First-principles data

r²SCAN gives monoclinic NbTaN (P2_1/m) a shortest distance between two atoms of 2.145 Å.
r²SCAN predicts that monoclinic GaCuV2 (P2_1/m) has a shortest distance between two atoms of 2.540 Å.